DFT (LDA) gives CrCo2Ni9 [P4/mmm] a mean density of states in a window of roughly ±0.4 eV centred on EF of 1.446 states/eV per atom, a spin polarization around the Fermi energy of -32.36 %, a Hill-averaged shear modulus GH of 118.1 GPa, an isotropic Young's modulus in the Voigt–Reuss–Hill (VRH) scheme of 307.0 GPa, a C11 of 355.3 GPa and a C12 of 210.2 GPa.
mBEEF predicts that Hf₄TaS₉Te [P3m1] has a mean density of states in a window of roughly ±0.4 eV centred on EF of 0.259 states/eV per atom.
DFT-PBEsol gives ordered Zr₀.₅Ti₀.₅TaNb₂Ge₂ [Pmm2] (in the ZrTiTa₂V₄Ge₄ lattice) a mean density of states in a window of roughly ±0.4 eV centred on EF of 0.445 states/eV per atom.
DFT-PBEsol predicts that AgIn₈Bi₂ [C2/m] ((100) in-plane biaxial strain of -2.4%) has a mean density of states in a window of roughly ±0.4 eV centred on EF of 0.464 states/eV per atom and a mean biaxial stress (tension positive) of -0.153 GPa.
DFT-PBEsol predicts that V3Re4 [R-3] has a mean density of states in a window of roughly ±0.4 eV centred on EF of 0.695 states/eV per atom.
rev-vdW-DF2 gives HfV₂SnS₈ [P2/m] (spin-restricted) a mean density of states in a window of roughly ±0.4 eV centred on EF of 0.664 states/eV per atom.
HSEsol gives IrPtNi₄Al₆ [I4mm] a mean density of states in a window of roughly ±0.4 eV centred on EF of 0.272 states/eV per atom.
LAK predicts that VMoTaO₆ [P4₂nm] (remark: not the ground state; doubtful) has a mean density of states in a window of roughly ±0.4 eV centred on EF of 0.389 states/eV per atom.
OFR2 predicts that Ag2CuAu9 [C2/m] has a mean density of states in a window of roughly ±0.4 eV centred on EF of 0.275 states/eV per atom.
rev-vdW-DF2 predicts that ordered Ta₀.₂₅Nb₁.₇₅N [P3m1] has a mean density of states in a window of roughly ±0.4 eV centred on EF of 0.441 states/eV per atom.
DFT-r2SCAN predicts that ordered Ca₄Mg₂.₅Zn₀.₅ [Cmmm] (pressure: 1 GPa) has a mean density of states in a window of roughly ±0.4 eV centred on EF of 0.725 states/eV per atom.
r2SCAN+rVV10 predicts that ZrPt₃Se₅Te₃ [P3m1] has a mean density of states in a window of roughly ±0.4 eV centred on EF of 0.293 states/eV per atom.
DFT (LDA) predicts that Au₆In₅Bi [R32] has a mean density of states in a window of roughly ±0.4 eV centred on EF of 0.369 states/eV per atom.
LAK predicts that ordered HfS₁.₅Se₀.₂₅Te₀.₂₅ [P3m1] has a mean density of states in a window of roughly ±0.4 eV centred on EF of 0.192 states/eV per atom.
DFT-r2SCAN predicts that In₅SbAlN₇ [R3m] has a mean density of states in a window of roughly ±0.4 eV centred on EF of 0.045 states/eV per atom.
optB88-vdW gives Ge₄Si₇C [Pm] a mean density of states in a window of roughly ±0.4 eV centred on EF of 0.066 states/eV per atom.